Calculated properties

clean Mo(110), surface Mo atom (bonded to 10 Mo, and to Zn of the adsorbate; level with the adsorbate-free surface's top heavy atom; one of 3 alike) beside intact adsorbed ZnEt2, coverage 0.89 per nm²
functional: RPBE ΔSCF on r²SCAN+rVV10 geometries
remark: its lab check passed, but had no case like this; at best metastable, as a reacted form is lower
Mo 3d5/2 XPS peak position on a Fermi-referenced binding-energy scale calibrated with one measured line: 227.68 eV
Mo 3d5/2 BE shift from the substrate signal: -0.22 eV